Simulation summary

Task: estimate the rev-vdW-DF2 result for ZrCl4 adsorbed on Pt(111)-(2×2)-O with 0.25 ML O in fcc hollows (coverage 0.94 per nm², intact) (remark: a bond of the surface opens).
Answer: shortest interfacial Zr-O bond, adsorbate Zr to substrate O 1.87 Å